First-principles data

1. orthorhombic cerium zinc zirconium nitride (CeZnZr3N6) in Cmc2_1, (130) slab: r²SCAN ionization potential 4.16 eV
2. orthorhombic calcium lanthanum palladium antimonide (CaLaPd2Sb) in Imm2: r²SCAN magnetization M 0.00 μ_B/atom
3. (001)-oriented tetragonal Ti-W-Au compound TiW2Au surface in P4_2/mmc: RPA, on RPBE's structures CO adsorption energy (RPA) -2.41 eV
4. Ag2HgSnTe4 in Pmn21: r2SCAN+rVV10 volume per atom 33.3 Å³/atom
5. orthorhombic rhodium antimonide (Rh2Sb) in Pnma: r²SCAN formation energy per atom -0.36 eV atom⁻¹
6. monoclinic TcTa7HfCu7N16 in C2/m: r²SCAN maximum local magnetic moment 2.17 μ_B, net magnetization 0.00 T, energy by which FM order is favored over the best competing order -25 meV per magnetic atom
7. ThPtSi in I41md, (112) surface: r²SCAN specific surface energy 1.33 J/m2
8. tetragonal strontium bismuth selenide (Sr4Bi2Se) in I-42d: DD-r2SCANH with spin-orbit coupling calculated band-gap energy 1.13 eV